Simulation summary

tetragonal SrTiO3 in I4/mcm, cobalt-for-titanium substitution (Co_Ti), charge +1, spin 1, about C1 symmetry, nucleus: Ti with 6 O at 1.84 to 2.11 Å, 3.96 Å from the atom with the most spin | PBEsol on HSE06 geometries (remark: hardly checked against measurements for such a metal; a lower, rearranged state exists; some of the distortion may be the host's own) | ⁴⁷Ti Fermi contact term a_iso 0.00 MHz | axial component of the ⁴⁷Ti hyperfine tensor, (A∥ − a_iso)/2 0.11 MHz
rutile TiO2, palladium-for-titanium substitution (Pd_Ti), charge -2, spin 1, about D2h symmetry, nucleus: Ti with 6 O at 1.86 to 2.01 Å, 2.93 Å from the atom with the most spin, mean of 2 alike | DD-PBE0 on HSE06 geometries (remark: hardly checked against measurements for such a metal; much of the isotropic part may be the PAW potential's error; the orbital term is left out, and may be large) | ⁴⁷Ti Fermi contact term a_iso 0.52 MHz
monoclinic HfO2 in P21/c, Ti on Hf's site next to Zr on Hf's site, charge +1, spin 1/2, about C1 symmetry, nucleus: Ti with 7 O at 1.88 to 2.24 Å, part of the defect, 2.06 Å from the atom with the most spin | r²SCAN on HSE06 geometries (remark: transition-metal guests' couplings missed their lab check; much of the isotropic part may be the PAW potential's error; the orbital term is left out, and may be large; in a test radical the isotropic part was over 25% off the all-electron value) | ⁴⁷Ti Fermi contact term a_iso 5.16 MHz
monoclinic ZrO2 in P21/c, scandium–titanium complex (Sc_Zr–Ti_Zr), charge 0, spin 1/2, about C1 symmetry, nucleus: Ti with 7 O at 1.81 to 2.44 Å, part of the defect, 4.21 Å from the atom with the most spin | r²SCAN on HSE06 geometries (remark: transition-metal guests' couplings missed their lab check; a lower, rearranged state exists; in a test radical the isotropic part was over 25% off the all-electron value) | ⁴⁷Ti Fermi contact term a_iso 0.14 MHz | axial component of the ⁴⁷Ti hyperfine tensor, (A∥ − a_iso)/2 -0.04 MHz